DFT results

Formula & Space group & Case & Theory & Result \\
\hline
intermetallic CoNi$_3$Al$_8$ & P4/mmm & - & SevenNet-l3i5 (machine-learned potential) & elastic constant C44 27.16 GPa \\
SnSi4C5 & P3m1 & -3% uniaxial strain along [1-100], other dimensions held & GFN1-xTB (tight binding) & calculated smallest direct gap 2.320 eV \\
strontium zirconium lead oxide Sr$_2$ZrPbO$_6$ & C2/m & - & SevenNet-0 (machine-learned potential) & volume 14.9 Å³ per atom \\
hafnium zirconium nitride Hf$_5$ZrN$_6$ & P$\bar{6}$2m & under uniaxial strain of +2.25% in the [0001] direction, other dimensions fixed & r²SCAN+SOC & density of states within about 0.4 eV of the Fermi level 0.273 states/eV per atom \\